{"compound": "orthorhombic CsSe3YZn", "space_group": "No. 63", "method": "DFT (PBEsol)", "E_f [eV/atom]": -1.43}
{"compound": "monoclinic Be2CdS4Zn", "space_group": "No. 7", "method": "r2SCAN meta-GGA", "E_f [eV/atom]": -1.05}